Relaxed structures from a DFT study of S substituting for Al at the coincidence interface of Al-terminated θ-CuAl2(001) with N-terminated WC-type TaN(0001)

They can include metastable forms and reference structures, such as a clean host or a free molecule. Learned potentials proposed many of the starting structures, and made any amorphous part.

A periodic cell (Al69Cu35N60STa45), relaxed in r2SCAN with the first 48 atoms held:
210
Lattice="6.0007 6.0007 0 -12.0015 6.0007 0 1.5852 -1.3009 23.6396" pbc="T T T"
Al -7.888 7.92 0.048
Al -6.101 5.564 0.121
Cu -2.649 1.955 0.207
Cu -4.348 3.861 0.344
Cu -5.014 10.534 0.313
Cu 1.982 3.506 0.373
Ta 2.414 3.296 19.545
Ta -8.792 6.501 19.523
Ta 0.441 1.294 19.583
Ta -2.379 2.1 19.61
Ta -5.167 2.895 19.628
Ta -8.007 3.704 19.608
Ta -0.363 4.107 19.622
Ta 4.445 5.267 19.611
Ta -6.003 5.741 19.588
Ta 1.62 6.073 19.624
Ta -3.972 7.672 19.572
Ta -6.811 8.509 19.629
Ta -4.737 10.483 19.587
Ta -3.17 4.881 19.679
Ta -1.151 6.881 19.659
N 3.539 2.09 20.931
N -4.884 4.519 20.934
N -5.588 7.357 20.91
N 1.65 0.088 20.95
N -1.157 0.886 21.026
N -3.944 1.644 20.988
N 0.851 2.896 20.973
N -1.916 3.66 20.967
N 5.71 4.121 21.015
N 2.834 4.846 21.013
N -7.643 5.353 20.952
N 0.045 5.705 20.963
N -2.757 6.54 20.968
N -3.585 9.213 20.992
N -0.752 8.518 21.182
Al 0.135 -0.305 21.998
Al -0.708 2.571 22.012
Al -6.489 4.3 21.966
Al 3.184 6.413 22.008
Al -2.411 8.03 22.04
Al -5.239 8.851 21.987
Al 2.431 3.262 22.124
Cu -4.394 6.072 22.137
Al -8.789 6.513 22.086
Al 0.871 7.958 22.419
Cu -2.256 4.601 22.759
Al 0.235 5.35 22.809
Cu -0.267 2.618 0.244
Cu 0.595 7.692 0.627
Cu 4.349 4.39 0.684
Cu -1.956 4.689 0.681
Cu -8.516 5.172 0.702
Cu -5.356 7.964 0.727
Al -10.351 6.828 0.987
Al 2.315 5.926 1.402
Al -3.243 8.935 1.634
Al -1.05 0.701 1.729
Al -3.889 6.022 1.718
Al 0.173 4.313 2.143
Al -1.275 6.952 2.094
Al -3.1 2.754 2.331
Al -5.862 3.792 2.287
Al -7.135 6.738 2.3
Al -8.869 8.748 2.397
Al -5.963 9.839 2.403
Cu 0.826 1.949 2.972
Cu -8.046 4.595 3.108
Cu -2.098 4.841 3.169
Cu 3.943 4.868 3.161
Cu 0.88 7.571 3.207
Cu -5.042 7.69 3.178
Al -9.204 6.674 4.169
Al -1.121 2.74 4.344
Al 5.958 5.799 4.332
Al -3.057 6.799 4.43
Al 2.951 6.772 4.406
Al -4.115 9.784 4.372
Al 1.808 3.897 4.538
Al -6.04 5.647 4.492
Al -7.248 8.632 4.525
Al -1.129 8.658 4.509
Al -4.191 3.759 4.551
Al -0.087 5.718 4.617
Cu 0.927 1.776 5.486
Cu -8.166 4.776 5.514
Cu -2.148 4.726 5.593
Cu 3.912 4.759 5.603
Cu -5.111 7.789 5.55
Cu 0.924 7.736 5.764
Al -10.185 5.828 6.632
Al -0.969 0.693 6.739
Al -2.856 2.59 6.653
Al -4.211 5.721 6.717
Al -7.224 6.866 6.719
Al -0.09 3.651 6.816
Al -6.202 3.842 6.81
Al -1.244 6.764 6.838
Al -3.107 8.769 6.784
Al -6.184 9.798 6.755
Al 2.844 2.792 6.86
Al 1.98 5.636 6.883
Cu -8.312 4.84 7.943
Cu -2.13 4.732 8.045
Cu -5.127 7.864 7.962
Al 0.948 7.807 8.275
Cu -4.559 4.325 8.945
Al 4.134 5.218 8.894
Al -5.018 10.709 8.929
Al 0.379 1.572 8.953
Al -8.934 6.91 9.005
S -2.992 2.709 9.057
Al -6.304 5.907 9.058
Al -3.326 6.62 9.078
Cu -7.045 8.76 9.138
Cu -0.881 9.217 9.192
Cu 2.39 3.278 9.28
Cu -0.146 4.015 9.309
Cu 1.727 5.792 9.339
Cu -0.882 6.585 9.334
Cu -3.339 9.041 9.331
Al 4.014 3.681 11.233
Al -9.176 4.88 11.164
Al 5.959 5.759 11.187
Al -7.207 6.928 11.247
Al -2.251 8.003 11.215
Al -5.168 8.907 11.158
Al 2.011 1.699 11.278
Al -0.783 2.583 11.284
Al -6.316 4.1 11.317
Al 1.246 4.458 11.291
Al -1.519 5.224 11.263
Al -4.384 6.023 11.34
Al 3.132 6.477 11.283
Al 0.499 7.227 11.266
N -1.207 0.916 12.273
N -7.603 5.286 12.3
N -10.393 6.087 12.302
N -2.753 6.479 12.346
N -5.568 7.32 12.278
N -8.375 8.088 12.337
N -0.75 8.467 12.345
N -3.573 9.292 12.342
N -6.375 10.107 12.288
N 0.845 2.875 12.371
N -1.914 3.711 12.379
N -4.836 4.544 12.405
N 2.844 4.856 12.369
N 0.046 5.669 12.396
N 2.008 7.624 12.381
Ta 0.412 1.29 13.799
Ta -2.399 2.112 13.76
Ta -5.158 2.892 13.776
Ta 2.433 3.283 13.821
Ta -0.369 4.089 13.832
Ta -3.177 4.875 13.777
Ta 4.424 5.298 13.797
Ta -5.989 5.703 13.803
Ta 1.629 6.082 13.832
Ta -8.785 6.485 13.789
Ta -1.169 6.885 13.826
Ta -3.971 7.699 13.791
Ta -6.77 8.5 13.787
Ta -1.981 9.688 13.794
Ta -4.78 10.495 13.775
N 1.616 0.089 15.221
N -1.187 0.899 15.231
N -3.978 1.698 15.238
N 3.629 2.091 15.226
N 0.822 2.886 15.245
N -1.984 3.695 15.239
N 5.625 4.097 15.224
N -4.78 4.497 15.231
N 2.833 4.893 15.246
N -7.585 5.289 15.229
N -2.779 6.489 15.243
N -5.576 7.303 15.23
N -0.772 8.496 15.242
N -3.578 9.295 15.226
N 0.019 5.699 15.268
Ta 0.419 1.289 16.687
Ta -2.377 2.094 16.7
Ta -5.175 2.894 16.708
Ta 2.427 3.292 16.689
Ta -7.969 3.685 16.696
Ta -0.379 4.093 16.715
Ta -3.176 4.891 16.715
Ta 4.43 5.294 16.698
Ta -5.973 5.692 16.693
Ta 1.627 6.096 16.715
Ta -8.776 6.488 16.672
Ta -1.173 6.892 16.722
Ta -3.971 7.685 16.692
Ta -6.772 8.494 16.691
Ta -4.774 10.488 16.685
N 1.614 0.093 18.1
N -1.178 0.891 18.122
N -3.979 1.701 18.144
N 3.623 2.1 18.097
N 0.819 2.89 18.112
N 5.627 4.094 18.126
N -4.779 4.497 18.149
N 2.834 4.899 18.124
N -7.581 5.294 18.11
N 0.023 5.7 18.149
N -5.591 7.308 18.11
N -0.773 8.499 18.147
N -3.572 9.29 18.114
N -1.984 3.697 18.15
N -2.767 6.478 18.15

A periodic cell (Al69Cu35N60STa45), relaxed in r2SCAN with the first 48 atoms held:
210
Lattice="6.0007 6.0007 0 -12.0015 6.0007 0 1.5852 -1.3009 23.6396" pbc="T T T"
Al -7.888 7.92 0.048
Al -6.101 5.564 0.121
Cu -2.649 1.955 0.207
Cu -4.348 3.861 0.344
Cu -5.014 10.534 0.313
Cu 1.982 3.506 0.373
Ta 2.414 3.296 19.545
Ta -8.792 6.501 19.523
Ta 0.441 1.294 19.583
Ta -2.379 2.1 19.61
Ta -5.167 2.895 19.628
Ta -8.007 3.704 19.608
Ta -0.363 4.107 19.622
Ta 4.445 5.267 19.611
Ta -6.003 5.741 19.588
Ta 1.62 6.073 19.624
Ta -3.972 7.672 19.572
Ta -6.811 8.509 19.629
Ta -4.737 10.483 19.587
Ta -3.17 4.881 19.679
Ta -1.151 6.881 19.659
N 3.539 2.09 20.931
N -4.884 4.519 20.934
N -5.588 7.357 20.91
N 1.65 0.088 20.95
N -1.157 0.886 21.026
N -3.944 1.644 20.988
N 0.851 2.896 20.973
N -1.916 3.66 20.967
N 5.71 4.121 21.015
N 2.834 4.846 21.013
N -7.643 5.353 20.952
N 0.045 5.705 20.963
N -2.757 6.54 20.968
N -3.585 9.213 20.992
N -0.752 8.518 21.182
Al 0.135 -0.305 21.998
Al -0.708 2.571 22.012
Al -6.489 4.3 21.966
Al 3.184 6.413 22.008
Al -2.411 8.03 22.04
Al -5.239 8.851 21.987
Al 2.431 3.262 22.124
Cu -4.394 6.072 22.137
Al -8.789 6.513 22.086
Al 0.871 7.958 22.419
Cu -2.256 4.601 22.759
Al 0.235 5.35 22.809
Cu -0.264 2.571 0.202
Cu -1.964 4.675 0.639
Cu 0.585 7.696 0.606
Cu 4.327 4.408 0.701
Cu -8.527 5.156 0.699
Cu -5.401 7.986 0.733
Al -10.385 6.825 1.017
Al 2.269 5.899 1.376
Al -3.917 6.053 1.681
Al -3.28 8.927 1.655
Al -1.105 0.74 1.836
Al -1.301 6.914 2.015
Al 0.129 4.199 2.114
Al -6.008 3.77 2.192
Al -3.155 2.721 2.309
Al -7.189 6.723 2.293
Al -8.924 8.73 2.413
Al -5.994 9.878 2.416
Cu 0.81 1.881 3.068
Cu -8.127 4.605 3.117
Cu -2.171 4.832 3.07
Cu 0.814 7.581 3.147
Cu 3.888 4.845 3.208
Cu -5.11 7.691 3.171
Al -1.212 2.691 4.261
Al -9.249 6.707 4.258
Al -4.32 3.793 4.417
Al 5.906 5.761 4.422
Al 2.85 6.746 4.406
Al -3.118 6.809 4.359
Al -4.158 9.766 4.384
Al 1.759 3.821 4.544
Al -6.131 5.664 4.483
Al -0.15 5.705 4.466
Al -7.278 8.641 4.546
Al -1.21 8.655 4.466
Cu -8.204 4.768 5.527
Cu -2.231 4.767 5.457
Cu -5.158 7.768 5.546
Cu 0.8 1.738 5.691
Cu 3.837 4.736 5.684
Cu 0.805 7.683 5.668
Al -3.143 2.798 6.527
Al -0.214 3.824 6.505
Al -1.317 0.821 6.637
Al -10.2 5.723 6.642
Al -4.244 5.677 6.654
Al -6.238 3.801 6.758
Al -1.291 6.725 6.782
Al -7.222 6.808 6.783
Al -3.149 8.742 6.769
Al -6.172 9.75 6.808
Al 2.891 2.757 6.89
Al 1.848 5.57 6.921
Cu -5.116 7.725 7.95
Cu -2.101 4.671 7.971
Cu -8.306 4.777 7.992
Al 0.811 7.692 8.206
Al 0.664 1.761 8.318
Cu -4.386 3.963 8.583
Al -2.598 1.846 8.811
Cu 0.269 4.385 8.821
Al 4.277 5.084 8.789
Al -4.975 10.756 8.994
Al -6.151 5.703 9.09
Al -3.391 6.418 9.098
Al -8.879 6.874 9.069
Cu -6.967 8.657 9.186
Cu -0.833 9.187 9.225
Cu 2.509 3.301 9.329
Cu -3.355 8.925 9.303
Cu 1.998 5.967 9.425
Cu -0.978 6.545 9.359
S -0.788 2.564 9.946
Al -9.174 4.894 11.175
Al -7.171 6.911 11.248
Al 0.524 7.229 11.244
Al -2.25 7.992 11.224
Al -5.154 8.896 11.186
Al 2.017 1.777 11.332
Al 4.037 3.675 11.271
Al 1.286 4.435 11.313
Al -1.596 5.165 11.334
Al 5.952 5.748 11.293
Al -6.305 4.096 11.352
Al -4.394 6.024 11.389
Al 3.241 6.586 11.402
N -7.596 5.286 12.307
N 0.053 5.655 12.336
N -10.378 6.104 12.278
N -5.559 7.317 12.305
N -0.742 8.464 12.346
N -3.558 9.296 12.337
N -6.351 10.081 12.307
N -1.175 0.819 12.407
N 0.923 2.911 12.426
N -4.831 4.541 12.43
N 2.875 4.873 12.372
N -2.759 6.494 12.364
N 2.005 7.643 12.401
N -8.337 8.079 12.352
N -1.979 3.769 12.49
Ta -2.366 2.13 13.742
Ta 0.411 1.315 13.774
Ta -5.148 2.889 13.79
Ta 2.456 3.291 13.838
Ta -0.363 4.077 13.796
Ta -3.174 4.887 13.812
Ta 4.439 5.288 13.833
Ta -5.986 5.703 13.822
Ta 1.636 6.085 13.832
Ta -8.775 6.489 13.796
Ta -1.159 6.886 13.826
Ta -3.962 7.705 13.806
Ta -6.754 8.494 13.805
Ta -1.973 9.688 13.801
Ta -4.766 10.5 13.787
N 1.623 0.095 15.229
N -1.174 0.902 15.241
N -3.969 1.701 15.248
N 3.641 2.086 15.242
N 0.831 2.892 15.247
N -1.974 3.702 15.248
N 5.643 4.093 15.245
N -7.581 5.287 15.242
N -5.566 7.302 15.248
N -3.568 9.298 15.239
N -4.781 4.495 15.256
N 2.833 4.903 15.269
N 0.026 5.696 15.268
N -2.769 6.498 15.263
N -0.767 8.495 15.25
Ta 0.425 1.292 16.683
Ta -2.371 2.096 16.698
Ta -5.169 2.892 16.713
Ta 2.431 3.295 16.694
Ta -7.964 3.685 16.702
Ta -0.372 4.095 16.708
Ta -3.171 4.892 16.724
Ta 4.435 5.297 16.706
Ta -5.969 5.691 16.702
Ta 1.631 6.098 16.714
Ta -8.772 6.489 16.676
Ta -1.166 6.892 16.724
Ta -3.964 7.687 16.7
Ta -6.766 8.495 16.7
Ta -4.767 10.491 16.689
N 1.616 0.095 18.104
N -1.174 0.894 18.126
N -3.975 1.701 18.148
N 3.626 2.1 18.103
N 0.821 2.891 18.114
N 5.631 4.095 18.133
N 2.836 4.901 18.131
N -7.579 5.293 18.115
N -5.588 7.309 18.117
N -3.569 9.292 18.12
N -1.98 3.697 18.154
N -4.776 4.498 18.156
N 0.026 5.7 18.152
N -2.763 6.479 18.157
N -0.771 8.499 18.152

A periodic cell (Al69Cu35N60STa45), relaxed in r2SCAN with the first 48 atoms held:
210
Lattice="6.0007 6.0007 0 -12.0015 6.0007 0 1.5852 -1.3009 23.6396" pbc="T T T"
Al -7.888 7.92 0.048
Al -6.101 5.564 0.121
Cu -2.649 1.955 0.207
Cu -4.348 3.861 0.344
Cu -5.014 10.534 0.313
Cu 1.982 3.506 0.373
Ta 2.414 3.296 19.545
Ta -8.792 6.501 19.523
Ta 0.441 1.294 19.583
Ta -2.379 2.1 19.61
Ta -5.167 2.895 19.628
Ta -8.007 3.704 19.608
Ta -0.363 4.107 19.622
Ta 4.445 5.267 19.611
Ta -6.003 5.741 19.588
Ta 1.62 6.073 19.624
Ta -3.972 7.672 19.572
Ta -6.811 8.509 19.629
Ta -4.737 10.483 19.587
Ta -3.17 4.881 19.679
Ta -1.151 6.881 19.659
N 3.539 2.09 20.931
N -4.884 4.519 20.934
N -5.588 7.357 20.91
N 1.65 0.088 20.95
N -1.157 0.886 21.026
N -3.944 1.644 20.988
N 0.851 2.896 20.973
N -1.916 3.66 20.967
N 5.71 4.121 21.015
N 2.834 4.846 21.013
N -7.643 5.353 20.952
N 0.045 5.705 20.963
N -2.757 6.54 20.968
N -3.585 9.213 20.992
N -0.752 8.518 21.182
Al 0.135 -0.305 21.998
Al -0.708 2.571 22.012
Al -6.489 4.3 21.966
Al 3.184 6.413 22.008
Al -2.411 8.03 22.04
Al -5.239 8.851 21.987
Al 2.431 3.262 22.124
Cu -4.394 6.072 22.137
Al -8.789 6.513 22.086
Al 0.871 7.958 22.419
Cu -2.256 4.601 22.759
Al 0.235 5.35 22.809
Cu -0.259 2.581 0.224
Cu 0.618 7.688 0.601
Cu 4.349 4.389 0.676
Cu -1.943 4.675 0.658
Cu -8.516 5.174 0.694
Cu -5.341 7.963 0.713
Al -10.347 6.83 0.996
Al 2.318 5.918 1.43
Al -3.215 8.919 1.614
Al -1.037 0.683 1.738
Al -3.865 6.025 1.693
Al -1.227 6.929 2.047
Al 0.176 4.253 2.1
Al -3.04 2.744 2.33
Al -5.87 3.799 2.257
Al -7.13 6.737 2.293
Al -8.865 8.741 2.389
Al -5.968 9.818 2.393
Cu 0.837 1.924 3.008
Cu -8.041 4.597 3.088
Cu -2.067 4.839 3.113
Cu 0.915 7.6 3.143
Cu 3.964 4.85 3.156
Cu -5.023 7.681 3.151
Al -9.215 6.671 4.179
Al -4.09 9.793 4.343
Al -1.115 2.739 4.38
Al 5.985 5.785 4.351
Al -3.018 6.817 4.36
Al 2.989 6.77 4.375
Al -4.169 3.751 4.513
Al 1.851 3.874 4.495
Al -6.02 5.636 4.471
Al -0.05 5.723 4.497
Al -7.242 8.589 4.525
Al -1.102 8.656 4.464
Cu 0.899 1.791 5.542
Cu -8.139 4.793 5.496
Cu -2.097 4.767 5.499
Cu -5.08 7.765 5.511
Cu 3.998 4.725 5.611
Cu 0.937 7.712 5.705
Al -4.15 5.721 6.625
Al -5.992 9.793 6.65
Al -1.032 0.741 6.743
Al -2.943 2.701 6.728
Al -6.161 3.832 6.734
Al 2.022 5.638 6.716
Al -10.13 5.866 6.674
Al -3.079 8.766 6.727
Al 2.848 2.764 6.84
Al -0.025 3.762 6.797
Al -7.188 6.844 6.756
Al -1.153 6.81 6.778
Cu -8.235 4.772 7.929
Cu -2.061 4.837 7.892
Cu -5.052 7.789 7.906
Al 1.009 7.727 8.267
Cu -4.437 4.131 8.575
Al 4.254 4.69 8.579
Cu 3.445 6.912 8.709
Al -4.952 10.649 8.942
Al 0.369 1.543 8.998
Al -8.912 6.801 9.045
Al -6.198 5.805 9.092
Al -3.398 6.477 9.109
Cu 2.383 3.144 9.241
Cu -6.743 3.208 9.189
Cu -6.923 8.478 9.248
Cu -0.153 4.044 9.328
Cu -3.259 8.961 9.283
Cu -0.992 6.663 9.351
Al -2.448 3.112 9.493
S 1.357 5.809 9.721
Al -0.008 -0.231 11.215
Al 3.951 3.712 11.248
Al -9.189 4.89 11.192
Al -2.285 8.001 11.239
Al -5.183 8.906 11.181
Al 1.958 1.778 11.308
Al -6.323 4.108 11.342
Al -1.508 5.241 11.348
Al 3.15 6.498 11.305
Al -7.198 6.926 11.269
Al -0.703 2.575 11.382
Al -4.396 6.023 11.387
Al 0.411 7.221 11.396
N -1.19 0.906 12.308
N -7.606 5.289 12.31
N -10.379 6.09 12.31
N -5.573 7.317 12.311
N -8.378 8.088 12.331
N -3.576 9.291 12.34
N -6.372 10.106 12.275
N 0.83 2.832 12.447
N -1.931 3.71 12.413
N -4.842 4.539 12.425
N 2.91 4.905 12.38
N -2.777 6.487 12.38
N 1.995 7.628 12.359
N -0.778 8.492 12.367
N -0.054 5.744 12.489
Ta 0.416 1.284 13.825
Ta -2.405 2.112 13.773
Ta -5.163 2.895 13.792
Ta 2.417 3.312 13.775
Ta -0.356 4.099 13.816
Ta -3.184 4.873 13.803
Ta 4.432 5.303 13.803
Ta -5.997 5.706 13.821
Ta 1.619 6.067 13.793
Ta -8.789 6.495 13.794
Ta -3.983 7.704 13.81
Ta -6.779 8.507 13.79
Ta -1.99 9.697 13.809
Ta -4.782 10.496 13.783
Ta -1.194 6.9 13.863
N 1.62 0.089 15.235
N -3.985 1.693 15.241
N 3.621 2.101 15.228
N 0.821 2.892 15.247
N 5.625 4.095 15.235
N -4.787 4.498 15.248
N 2.828 4.899 15.239
N -7.59 5.293 15.244
N -5.583 7.306 15.245
N -3.582 9.298 15.241
N -1.194 0.906 15.251
N -1.983 3.698 15.253
N 0.014 5.703 15.274
N -2.793 6.489 15.271
N -0.777 8.507 15.265
Ta 0.417 1.293 16.693
Ta -2.381 2.095 16.702
Ta -5.177 2.893 16.714
Ta 2.424 3.297 16.679
Ta -7.973 3.688 16.704
Ta -0.38 4.095 16.713
Ta -3.178 4.89 16.724
Ta 4.426 5.297 16.698
Ta -5.977 5.694 16.702
Ta 1.624 6.097 16.707
Ta -8.778 6.493 16.674
Ta -1.176 6.894 16.733
Ta -3.976 7.687 16.702
Ta -6.777 8.498 16.692
Ta -4.777 10.491 16.69
N 1.613 0.095 18.105
N -1.18 0.892 18.128
N -3.981 1.699 18.148
N 3.62 2.103 18.099
N 0.819 2.893 18.114
N 5.626 4.096 18.131
N 2.832 4.9 18.125
N -7.583 5.295 18.115
N -5.594 7.31 18.117
N -3.574 9.292 18.12
N -1.985 3.698 18.155
N -4.781 4.498 18.156
N 0.024 5.701 18.152
N -2.769 6.478 18.158
N -0.775 8.501 18.155

A slab (Al69Cu35N60STa45), relaxed in r2SCAN with the first 48 atoms held:
210
Lattice="6.0007 6.0007 0 -12.0015 6.0007 0 0 0 35.67" pbc="T T F"
Ta 0.441 1.294 13.439
Ta 2.414 3.296 13.401
Ta -6.003 5.741 13.444
Ta -8.792 6.501 13.379
Ta -3.972 7.672 13.428
Ta -4.737 10.483 13.443
Ta -2.379 2.1 13.466
Ta -5.167 2.895 13.484
Ta -0.363 4.107 13.478
Ta -3.17 4.881 13.535
Ta 4.445 5.267 13.467
Ta 1.62 6.073 13.479
Ta -1.151 6.881 13.515
Ta -6.811 8.509 13.485
Ta -2.006 9.705 13.464
N 0.851 2.896 14.829
N -1.916 3.66 14.823
N -4.884 4.519 14.79
N -7.643 5.353 14.808
N 0.045 5.705 14.819
N -10.351 6.089 14.806
N -2.757 6.54 14.824
N -5.588 7.357 14.766
N 2.057 7.645 14.844
N -8.462 8.091 14.787
N -3.585 9.213 14.848
N -1.157 0.886 14.882
N 2.834 4.846 14.869
N -6.291 10.122 14.871
N -0.752 8.518 15.038
Al -6.489 4.3 15.822
Al -5.239 8.851 15.843
Al -0.708 2.571 15.868
Al 3.184 6.413 15.864
Al -8.789 6.513 15.942
Al -2.411 8.03 15.896
Al -5.866 11.696 15.854
Al 2.431 3.262 15.98
Cu -4.394 6.072 15.993
Al 0.871 7.958 16.275
Cu -2.256 4.601 16.615
Al 0.235 5.35 16.665
Al -6.303 6.619 17.544
Al -4.516 4.263 17.617
Cu -1.063 0.654 17.703
Cu -2.762 2.56 17.84
Cu -3.429 9.233 17.809
Cu -8.434 8.206 17.868
N -1.25 0.968 6.515
N 0.751 2.969 6.51
N -2.046 3.766 6.535
N -4.841 4.563 6.535
N 2.753 4.971 6.513
N -7.643 5.363 6.508
N -0.045 5.766 6.534
N -10.449 6.167 6.499
N -2.842 6.563 6.536
N -5.645 7.365 6.513
N 1.956 7.767 6.534
N -8.447 8.169 6.498
N -0.841 8.562 6.533
N -3.644 9.365 6.512
N -6.45 10.17 6.506
Ta 0.403 1.316 7.565
Ta -2.394 2.114 7.592
Ta -5.192 2.912 7.6
Ta 2.405 3.317 7.561
Ta -0.393 4.114 7.589
Ta -3.191 4.912 7.605
Ta 4.405 5.317 7.573
Ta -5.994 5.714 7.578
Ta 1.607 6.115 7.591
Ta -8.796 6.516 7.553
Ta -1.191 6.912 7.603
Ta -3.994 7.715 7.579
Ta -6.795 8.516 7.566
Ta -1.992 9.714 7.578
Ta -4.796 10.515 7.564
N -1.177 0.893 9.141
N 0.822 2.896 9.135
N 2.827 4.899 9.14
N -7.568 5.285 9.136
N -10.377 6.09 9.125
N -5.571 7.291 9.14
N -8.372 8.095 9.125
N -3.567 9.287 9.14
N -6.373 10.092 9.134
N -1.975 3.694 9.162
N -4.768 4.488 9.164
N 0.027 5.695 9.161
N -2.766 6.486 9.165
N 2.027 7.694 9.161
N -0.768 8.487 9.162
Ta 0.423 1.292 10.542
Ta 2.426 3.294 10.535
Ta -8.775 6.49 10.525
Ta -6.774 8.494 10.547
Ta -4.773 10.489 10.542
Ta -2.374 2.093 10.571
Ta -5.172 2.892 10.581
Ta -0.375 4.094 10.568
Ta -3.172 4.889 10.589
Ta 4.429 5.293 10.554
Ta -5.972 5.692 10.555
Ta 1.628 6.094 10.569
Ta -1.17 6.891 10.585
Ta -3.97 7.686 10.554
Ta -1.968 9.687 10.557
N -1.175 0.89 11.993
N 0.82 2.891 11.978
N -1.98 3.698 12.025
N -4.779 4.498 12.026
N 2.835 4.899 11.992
N -7.58 5.293 11.98
N 0.025 5.701 12.018
N -10.387 6.095 11.968
N -2.763 6.479 12.026
N -5.59 7.309 11.982
N 2.022 7.7 12.018
N -8.379 8.103 11.964
N -0.774 8.499 12.023
N -3.571 9.29 11.986
N -6.373 10.096 11.996
Cu -10.68 7.284 17.74
Cu 2.164 6.395 18.099
Cu -0.379 3.387 18.175
Cu -6.938 3.873 18.197
Cu -3.776 6.664 18.227
Cu -6.087 9.12 18.183
Al -8.791 5.524 18.51
Al 3.869 4.62 18.918
Al -2.326 4.722 19.223
Al -1.683 7.638 19.187
Al -5.503 11.429 19.332
Al 0.29 5.643 19.542
Al 1.734 2.966 19.631
Al -4.365 2.506 19.721
Al -1.511 1.481 19.81
Al -5.566 5.447 19.799
Al -7.31 7.45 19.901
Al -4.413 8.538 19.89
Cu -9.595 6.62 20.54
Cu -6.503 3.336 20.614
Cu 2.427 6.313 20.63
Cu -0.526 3.557 20.655
Cu -3.485 6.385 20.698
Cu -6.496 9.55 20.72
Al -7.616 5.418 21.756
Al 4.489 5.494 21.84
Al -2.562 8.496 21.829
Al 0.425 1.454 21.869
Al -1.502 5.496 21.918
Al 0.413 7.371 21.942
Al -4.468 10.449 21.879
Al -2.645 2.525 21.953
Al -4.473 4.355 21.977
Al 1.468 4.43 22.029
Al -5.635 7.341 22.033
Al -8.615 8.544 22.023
Cu -6.55 3.471 23.029
Cu -0.548 3.482 23.088
Cu -9.572 6.437 23.098
Cu -3.551 6.414 23.118
Cu 2.399 6.435 23.169
Cu -6.517 9.438 23.236
Al -1.579 1.5 24.092
Al -8.622 4.383 24.112
Al 3.403 4.378 24.138
Al -1.589 7.477 24.067
Al -5.684 11.579 24.085
Al 1.503 2.428 24.307
Al -4.538 2.46 24.317
Al -2.567 4.396 24.3
Al -5.54 5.431 24.287
Al 0.292 5.511 24.334
Al -7.551 7.327 24.271
Al -4.519 8.415 24.275
Cu -6.565 3.346 25.476
Cu -0.488 3.342 25.57
Cu -3.483 6.465 25.664
Al 2.555 6.316 25.842
Al -6.539 9.638 25.95
Al -10.049 5.705 26.212
Cu -5.808 7.217 26.245
Cu -2.764 2.725 26.258
Cu -1.085 7.066 26.34
Al -0.645 0.776 26.352
Al -2.929 8.942 26.383
Cu 2.869 4.013 26.514
Al -7.428 5.365 26.455
Al -4.673 4.442 26.748
Cu -8.231 7.679 26.712
Cu 1.385 2.064 26.759
Cu 0.496 5.22 26.846
Cu 1.118 7.888 27.058
Al -2.042 4.975 27.197
Al -3.941 7.15 28.116
Al -0.756 9.178 28.076
Al -0.253 3.173 28.165
Al 4.666 4.862 28.305
Al -4.585 9.993 28.285
Al -2.358 1.45 28.398
Al -6.571 8.221 28.58
Al 0.612 0.676 28.785
Al 2.698 2.781 28.834
Al 2.016 5.353 28.791
Al -6.106 5.623 28.836
Al -8.739 6.115 28.822
Al -0.352 6.618 28.764
S -2.47 5.854 29.404
